DFT results

Crystal, Space group, Functional, States at the Fermi level per eV per atom of its element (Er 5d), States at the Fermi level per eV per atom of its element (Ni 3d), States at the Fermi level per eV per atom of its element (B 2p)
ErNiB₄, "I4/mmm, No. 139", r²SCAN, 0.40, 0.61, 0.13